Computed values

[DD-RSH-CAM] 2H-MoSe2 [P63/mmc], F interstitial (F_i): distance from the F atom to its nearest neighbour, Se (charge +1) = 1.71 Å